Q: What does r2SCAN give for Si(CN2)2 (Pn-3m)?
A: The average volume of silicon atoms by Bader partitioning is 2.9 Å³, the average volume of carbon atoms by Bader partitioning is 6.3 Å³ and the average volume of nitrogen atoms by Bader partitioning is 20.8 Å³.

Q: What does r2SCAN give for Zr3PdPt2In2Ga (Amm2)?
A: The Fermi-level density of states is 0.26 per eV per atom.